{"compound": "monoclinic HfO2", "space_group": "P21/c", "system": "(100) surface, 5.0 Å film", "method": "PET-OMAD-S (machine-learned potential)", "E_surf [J m-2]": 1.6}
{"compound": "YNiSn", "space_group": "P-62m", "system": "(10-10) surface, 18.7 Å film", "method": "optPBE-vdW", "remark": "doubtful: it includes the strain energy of another functional's geometry", "E_surf [J m-2]": 1.4}